Al on C's site next to Mg on C's site in C (Fd-3m) (charge +1, spin 1, about C3v symmetry, nucleus: C with 4 C at 1.53 to 1.54 Å, 2.39 Å from the atom with the most spin, mean of 6 alike) was studied in r2SCAN on HSE06 geometries (remark: in a test radical the isotropic part was over 25% off the all-electron value), where its isotropic ¹³C hyperfine coupling constant equals 12.2 MHz and its dipolar part of the ¹³C hyperfine interaction, (A∥ − A_iso)/2 equals 2.46 MHz. The Ag_Si defect in 4H-silicon carbide (4H polytype, charge +1, spin 1, on the hexagonal site of Si, about C1 symmetry, nucleus: C with 4 Si at 1.88 to 1.89 Å, 2.9 Å from the atom with the most spin, mean of 2 alike) was studied in DFT-HSE06, where its isotropic ¹³C hyperfine coupling constant equals 6.58 MHz, its dipolar part of the ¹³C hyperfine interaction, (A∥ − A_iso)/2 equals 2.12 MHz, its local spin population from Voronoi analysis equals 0.038 electrons, its s contribution to the site's PAW-sphere spin magnetisation equals 0.003 electrons and its site-projected net spin of p character (PAW sphere) equals 0.021 electrons. C on O's site next to C on O's site in HfO2 (Pca21) (charge -1, spin 1/2, on the O site with 4 Hf at a mean 2.18 Å and the O site with 4 Hf at a mean 2.18 Å, about C1 symmetry, nucleus: C with 1 C at 1.48 Å and 4 Hf at 2.14 to 2.45 Å, part of the defect, 1.48 Å from the atom with the most spin) was studied in DD-PBE0 on HSE06 geometries (remark: the electron may be partly the host's own), where its isotropic ¹³C hyperfine coupling constant equals -1.88 MHz, its dipolar part of the ¹³C hyperfine interaction, (A∥ − A_iso)/2 equals 17.7 MHz and its local spin population from Voronoi analysis equals 0.209 electrons. Within PBEsol on HSE06 geometries, the Sr_Hf-C_O complex in HZO (HfZrO₄) (Pc) (polar orthorhombic phase, Hf and Zr in alternate (001) planes, charge -1, spin 1/2, on the O site with 2 Hf and 1 Zr at a mean 2.11 Å, about C1 symmetry, nucleus: C with 1 O at 1.45 Å, 1 Zr at 2.17 Å, 2 Hf at 2.17 to 2.86 Å and 1 Sr at 2.61 Å, part of the defect and with the most spin) is found to have an isotropic ¹³C hyperfine coupling constant of 50.6 MHz, a dipolar part of the ¹³C hyperfine interaction, (A∥ − A_iso)/2 of 57.9 MHz and a local spin population from Voronoi analysis of 0.640 electrons.